First-principles data

When an O vacancy in amorphous InGaZnO4 of low density (4.75 g/cm³) (mean over samples) is calculated with r2SCAN + transition-state theory (remark: a learned potential made the glass; not checked against measurements), the log10 of the defect diffusion coefficient in cm²/s at 100 °C, with the Fermi level at the CBM and trapping at charge 0 is -22.3, the log10 of the defect diffusion coefficient in cm²/s at 200 °C, with the Fermi level at the CBM and trapping at charge 0 is -17.9, the log10 of the defect diffusion coefficient in cm²/s at 300 °C, with the Fermi level at the CBM and trapping at charge 0 is -15.0 and the log10 of the defect diffusion coefficient in cm²/s at 400 °C, with the Fermi level at the CBM and trapping at charge 0 is -13.0.